First-principles data

Compound & Space group & Case & Method & Remark & Result \\
\hline
cubic In₂O₃ & - & Zn_In-F_O, charge +1, spin 1/2, on the In site with 6 O at a mean 2.19 Å, about C1 symmetry & DD-PBE0 on HSE06 geometries & - & total spin-up minus spin-down population of the F atoms 0.00 electrons; total spin-up minus spin-down population of the In atoms -0.02 electrons; total spin-up minus spin-down population of the O atoms 1.01 electrons; total spin-up minus spin-down population of the Zn atoms 0.02 electrons \\
TaN & P-6m2 & WC-type structure, in tension along [2-1-13], other stresses relaxed & DFT-r2SCAN & - & volumetric strain at a tensile strain of 1% 0.6 %; volumetric strain at a tensile strain of 2.5% 1.4 %; volumetric strain at a tensile strain of 5% 2.9 %; volumetric strain at a tensile strain of 7.5% 4.3 %; volumetric strain at a tensile strain of 10% 5.8 %; volumetric strain at a tensile strain of 12.5% 7.2 % \\
amorphous Ga2O3 & - & O atom (bonded to 3 Ga; 3.04 Å from the defect) at an O vacancy (charge 0; the missing O was bonded to 3 Ga; nearest metals Ga at 1.4 Å, Ga at 1.5 Å, Ga at 2.3 Å, Ga at 3.3 Å and Ga at 3.3 Å) & DFT-r2SCAN & such values missed their lab check; a learned potential made the glass & ¹⁷O quadrupole coupling C_Q (eQV_zz/h) 5.57 MHz; η (EFG) 0.20 \\
amorphous Ga-Zn mixed oxide with a molar Ga-to-Zn ratio of 5:1 & - & O atom (bonded to 3 Ga and 1 Zn at 1.88 to 2.28 Å), defect-free, quenched sample 5 & r2SCAN with semicore states & such values missed their lab check; a learned potential made the glass; the sign means little, as η is near 1 & ¹⁷O quadrupole coupling C_Q (eQV_zz/h) 3.18 MHz \\
clean (2 × 1) Si(001) surface & - & band of the rock of GeH2 bonded to Ge (mixed with the wag of H bonded to Ge and Si; rock of GeH2 bonded to two Ge; one mode per cell) at the reacting site after the step Ge2H6(g) → Ge2H5* + H* (at the two atoms of one dimer (bare Si and bare Ge)), 2.4 nm² cell & rev-vdW-DF2 & the product may have lower forms & harmonic frequency ω 412 cm-1 \\
NH2NH adsorbed on Rh(211) precovered with 1.7 (MeCp) per nm² & - & 1.78 nm² cell & r2SCAN+rVV10//rev-vdW-DF2 & the same calculation in rev-vdW-DF2 missed its lab check on clean surfaces; the layer has a lower arrangement that the search missed; the slab's lower magnetic state isn't used & formation energy relative to NH₃(g) and H₂(g) 0.60 eV \\
Q³ α-cristobalite SiO₂(101) surface (4.9 SiOH nm⁻²) & - & band of the Hf-O stretch of O bonded to Hf and O (mixed with the bend of OH bonded to Hf and Si; 2 modes per cell) at the reacting site after the step O-HfCl3* + H2O2 → O-HfCl2(OOH)* + HCl (earlier: HfCl4 binds at O-H and loses Cl as HCl), 1.6 nm² cell & r2SCAN+rVV10 & such values missed their lab check in r2SCAN+rVV10; the product may have lower forms; less sure, as it couples to atoms that were held & intensity-weighted centroid of the harmonic frequencies 514 cm-1; harmonic frequency of the deuterated isotopologue (D replacing H) 463 cm-1 \\
bare Ir(111) & - & ordered monolayer of the carboxylic acid C7HF5O2 (R-COOH → RCOO* + ½ H2, R = pentafluorophenyl), 3.14 molecules per nm², 2 per cell & rev-vdW-DF2 & this kind of calculation missed its lab check & SAM thickness (uncoated surface's top atom to molecules' top atom, H atoms excluded) 8.3 Å \\
α-In₂Se₃-type monolayer of Al₂SeTe₂ (Te-Al-Se-Al-Te from the bottom) & - & in a form with both metals fourfold, on its own relaxed lattice & r2SCAN+rVV10 & not checked against measurements & relative energy (polar phase set to zero) 81.16 meV per 5-atom cell \\
hydroxylated anatase TiO₂(001) with 4.7 terminal OH/nm² & - & reaction O-H* + ZrCp(NMe2)3 → O-Zr(C5H5)(NMe2)2* + HNMe2 (first ligand exchange), 1.28 nm² cell & RPBE//r2SCAN+rVV10 & not checked against measurements & energy of reaction between isolated reactants and isolated products -0.47 eV; E_rxn at the most stable site found (separated products vs. separated reactants) -0.79 eV; pre-desorption reaction energy, from separated reactants to adsorbed products 0.48 eV; E_des (product) -0.95 eV \\
near-interface Ga dangling bond (N3 backbonds) + OH, SiO₂ on polar GaN & - & 0.6 Å into the GaN from interface 1, the Ga face, (0001), of GaN against SiO2 & HISS & one site in one model; the site was built around H, so may be tight; a lower structure may be missing; the passivant also bonds to other atoms; not checked against measurements & passivation ΔE referenced to molecular O₂ and H₂, midgap Fermi level of GaN, negative if exothermic -2.99 eV; passivation ΔE (exothermic negative) for reaction with H₂O giving off 1/2 H₂, Fermi level at gap center of GaN -0.23 eV \\
monoclinic (P21/c) HfO2 with Al on 6.25% of the cation sites, Gd on 6.25% of the cation sites and compensating vacancies on 3.12% of the O sites & - & stress-free, one quasi-random Hf28Al2Gd2O62 cell & DFT (LDA) & not checked against measurements & shortest edge length of the pseudo-cubic unit cell 5.084 Å; length of the middle pseudocubic axis 5.094 Å; longest edge of the pseudocubic cell 5.271 Å \\
amorphous Ga-Zn mixed oxide with a molar Ga-to-Zn ratio of 1:1 & - & Ga atom (with a share of the trapped electrons; neighbours O at 1.88 and 1.92 Å; H at 1.69 Å; nearest metal Ga at 2.47 Å; 1.09 Å from the defect) at an O vacancy holding one H (charge -1; as H on metal; the missing O was bonded to 2 Ga and 2 Zn; nearest metals Ga at 1.1 Å, Ga at 1.7 Å, Zn at 2.3 Å, Zn at 2.4 Å and Zn at 3.5 Å) & r2SCAN ΔSCF & not checked against measurements; a learned potential made the glass; metals trap two of the electrons; without the cell's charged background, about 0.2 eV higher per unit of positive charge & Ga 2p core-level binding energy shift relative to the Ga average in the defect-free film -0.25 eV \\
TiN/o-ZrO₂/TiN stack in short circuit ((001)-oriented Pca2_1 film, Ti-terminated (111) electrodes) & - & 8 cation planes thick, rock-salt TiN strained to fit the film, abrupt single-domain model, polarization counted from cubic fluorite, with 1/2 F added for each outermost cation at its top interface, polarized toward the top interface, at the interface that the polarization points toward & r2SCAN+rVV10 & not checked against measurements & number of contacts per unit area between film Zr and electrode Ti atoms 25.0 per nm²; shortest Zr(film)–Ti(electrode) distance 2.87 Å; average contact length d_avg from zirconium in the film to titanium in the electrode 3.33 Å \\
amorphous Na2Si2O5 & - & reaction Na-O + NH3 → Na-NH2 + H-O of one molecule with one Na-O bond, mean over 3 typical bonds & r2SCAN+rVV10 & barely checked against measurements; a learned potential made the glass; probably about 0.2 eV too low, to judge by coupled cluster on molecules; the search is unsure in glasses with a metal; many such bonds gave no path; at some sites the attacked bond doesn't fully break; a higher saddle may lie on the way; at some sites it includes a lasting rearrangement of the glass & energy of the activated complex relative to the free gas and the bare glass 1.70 eV \\
La-for-Hf substitution in amorphous HfO₂ and amorphous SiO₂ sandwiched between TiN(001) electrodes with 1.7 extra O per nm² & - & 8.7 Å from the electrode's outer plane at interface 1 (with the amorphous HfO2) and 3.5 Å from the boundary between the oxides, in the amorphous HfO2, at a site bonded to 7 O, 8.6×10¹³ per cm² & DFT-HSE06 & one site in one model; includes a wider rearrangement of the stack; a lone defect's would differ; a hybrid's energy for a metal is a doubtful reference; not checked against measurements & energy to form the defect with electrons exchanged at the electrode Fermi level and atoms with dhcp lanthanum and hcp hafnium -0.25 eV \\
nitrided SiO2 on the polar faces of 4H-SiC & - & O atom (bonded to 1 H at 1.02 Å and 1 Si at 1.58 Å with an angle of 109°; bonded to the added H; 1.3 Å into the amorphous SiO2 from the interface at the C face (000-1) of 4H-SiC) at interstitial H (charge -1; 0.5 Å into the amorphous SiO2 from the interface at the C face (000-1) of 4H-SiC) in a stack & r2SCAN ΔSCF on HSE06 geometries & atoms' shifts narrowly missed their lab check; one small model of the interface; its carriers may lie in a trap of the stack's own; the H stays a proton, with its electrons on the stack's own atoms & O 1s chemical shift relative to the same atom in the absence of the defect -2.04 eV \\
amorphous In-Ga oxide (In:Ga = 2:1) & - & O atom (bonded to 1 In and 2 Ga; 3.42 Å from the defect) at an O vacancy (charge +2; the missing O was bonded to 2 In and 2 Ga; nearest metals Ga at 2.3 Å, Ga at 2.3 Å, In at 2.4 Å, In at 2.4 Å and In at 3.6 Å) & LAK on r2SCAN geometries & such values missed their lab check; a learned potential made the glass & ¹⁷O quadrupole coupling C_Q (eQV_zz/h) 5.68 MHz \\
hafnon (HfSiO₄) & - & Ti_Hf-B_Si, charge 0, spin 1/2, about Cs symmetry, nucleus: O with 1 Ti at 2.03 Å, 1 B at 2.27 Å and 1 Hf at 2.31 Å, with the most spin & PBEsol on HSE06 geometries & a lower, rearranged state exists & a_iso(¹⁷O) -23.2 MHz; anisotropic ¹⁷O hyperfine coupling constant b (A∥ = a + 2b) -109 MHz; e²qQ/h for ¹⁷O -11.8 MHz; spin density integrated over the atom's Voronoi cell 0.775 electrons \\
GaSb & F-43m & Ga PKA, bonded to 4 Sb, 144-atom cell at 0 K, kicked along [0.34 0.92 -1], 49° from pointing at a bonded neighbour, on a line that passes 1.1 Å from the Ga atom 4.2 Å ahead, one trajectory after a recoil of 6.91 eV & r2SCAN molecular dynamics & - & number of gallium vacancies remaining 1; number of antimony vacancies remaining 0.00; total number of atoms left in interstitial, off-lattice or antisite positions 1; number of atoms relocated to another lattice site of their own species 0.00; final distance of the primary recoil atom from its original lattice site 5.2 Å \\
V_Ge near the interface of a pseudomorphic Ge film on Si(001) & - & 5.1 Å into the Ge from interface 1, at a site bonded to 4 Ge & DFT-HSE06 & one site in one model; this method missed its lab check & Fermi-contact term A_iso for Ge-73, atom of highest spin density, q = -1 -221.0 MHz \\
transition state for the gas-phase protolysis reaction SiH₂FN(CH₃)₂ + HF → SiHF₂N(CH₃)₂ + H₂ & - & singlet path & ωB97X-D3(BJ) & - & imaginary-mode wavenumber (magnitude) 958 cm-1; length of the extra silicon-hydrogen bond connecting the two reaction partners 1.79 Å; Mayer bond order for the additional inter-reactant Si-H bond 0.19; sum of Hirshfeld charges on the atoms of the first reactant 0.08 e \\
bare Pd(111) surface & - & C atom (in CO; bonded to O, and to 3 Pd of the surface) of the adsorbed product of the step CoCp(CO)2 → Co(C5H5)(CO)* + CO*, coverage 0.95 per nm² & r2SCAN ΔSCF on r2SCAN+rVV10 geometries & not checked against measurements; may be in another magnetic state; the product may have lower forms & C 1s CLS (ref. C bonded to O and Co in gaseous Co(C5H5)(CO)2, work function of the adsorbate-free surface added) -1.97 eV; initial-state part of the C 1s shift (relative to C bonded to O and Co in gaseous CoCp(CO)2, after adding the adsorbate-free surface's work function) 0.95 eV; final-state (screening) part of the C 1s shift (relative to C bonded to O and Co in gaseous CoCp(CO)2, after adding the adsorbate-free surface's work function) -2.92 eV \\
decomposition of surface-bound CH₃OH to surface-bound CH₃O and H on Mo(321) with 1.2 coadsorbed C₆H₆ per nm² & - & 1.67 nm² cell & optB88-vdW//rev-vdW-DF2 & the same calculation in rev-vdW-DF2 missed its lab check on clean surfaces' barriers; any barrier to entering the layer is left out & saddle-point energy with respect to the gaseous reactant -0.67 eV \\
diamond-cubic Ge & Fd-3m & Co_Ge center, at the measured lattice, charge -2, spin 3/2, about Td symmetry, nucleus: Ge with 4 Ge at 2.44 to 2.46 Å, 3.97 Å from the atom with the most spin, mean of 12 alike & DD-PBE0 on HSE06 geometries & the isotropic part lacks core polarization & isotropic hyperfine coupling A_iso of the ⁷³Ge nucleus -4.92 MHz; b(⁷³Ge) (hyperfine tensor with A∥ = a + 2b) -0.29 MHz \\
pristine GaAs(001) c(4×4)β & - & reaction GeH4(g) → GeH3* + H* (dissociative adsorption) at the two atoms of one dimer (bare As and bare As), the dimer is the middle one of its block, 1.28 nm² cell & RPBE//r2SCAN+rVV10 & not checked against measurements & energy of adsorption before reaction, with negative values for bound states 0.18 eV \\
elementary step CH₂NH₂* + * → CH₂* + NH₂* on Pt(111) & - & - & harmonic transition-state theory on r2SCAN+rVV10//rev-vdW-DF2 & the same calculation in rev-vdW-DF2 missed its lab check on barriers & log10 kf(200 °C) in s⁻¹ -5.3; log10 kf(300 °C) in s⁻¹ -1.8; log10 kf(400 °C) in s⁻¹ 0.7; log₁₀(k_−1/s⁻¹), reverse step, per site with θ = 1 for each reacting adsorbate, T = 300 °C 1.6 \\
Si₃Ge in the P-4m2 structure with 3.12% substitution of Ge by Bi (3.8×10²⁰ cm⁻³) & - & ordered alloy, periodic array of neutral dopants, at the undoped r2SCAN lattice, no spin-orbit coupling & LAK on r2SCAN geometries & the same calculation in HSE06 missed its lab check; the sampled k-points may miss some valleys & electron conductivity effective mass 0.426 m0; ωp (unscreened) 1.10 eV \\
solution-phase reaction HF + SiF₃(NHSiF₃) → SiF₄ + SiF₃(NH₂) (solvent: water) & - & undissociated molecules at 1 mol/L in pure water, no explicit solvent & DLPNO-CCSD(T)/CBS//B3LYP-D4 plus ωB97M-V/SMD solvation & checked against only a few measurements; the continuum hydrates HF too weakly & Gibbs free energy of reaction at 25 °C -65.9 kJ/mol \\
the reaction SiHI* → SiI* + H* on Co/Si-terminated CoSi2(110) & - & - & harmonic transition-state theory on optB88-vdW//rev-vdW-DF2 & the same calculation in rev-vdW-DF2 missed its lab check on barriers & log10 kf(200 °C) in s⁻¹ 9.9; log10 kf(300 °C) in s⁻¹ 10.5; log10 kf(400 °C) in s⁻¹ 10.8; log₁₀(k_−1/s⁻¹), reverse step, per site with θ = 1 for each reacting adsorbate, T = 300 °C 8.2 \\
amorphous In-Ga mixed oxide with a molar In-to-Ga ratio of 1:5 & - & O atom (of a hydroxyl; neighbours Ga at 1.96 Å (which has 5 O), In at 2.15 Å (6 O); H at 0.995 Å; 1.0 Å from the defect) at interstitial H (charge +1; as a hydroxyl; nearest metals Ga at 2.4 Å, Ga at 2.5 Å, In at 2.5 Å, Ga at 2.8 Å and Ga at 2.9 Å), 1 eV broadening, energy scale calibrated to ZnO's measured peak & r2SCAN with half a core hole & such values missed their lab check; a learned potential made the glass & oxygen K-edge photoabsorption onset (defined by σ reaching 0.25 Mb) 533.90 eV; intensity-weighted mean energy of the O K-edge absorption (528–548 eV) 540.48 eV; energy position of peak 1 of 2 in the O K-edge X-ray absorption near-edge structure 535.7 eV; O K-edge NEXAFS peak energy (2nd peak out of 2) 540.7 eV \\
TiSi₂ & Cmcm & Sᵢ center, another low site, S next to 3 Si and 2 Ti, 1.36 Å from the nearest ideal Si site & r2SCAN+rVV10 on rescaled r2SCAN geometries & not checked against measurements & energy relative to the most stable r2SCAN site (S with 3 Si and 2 Ti neighbors) excluding zero-point energy 0.00 eV \\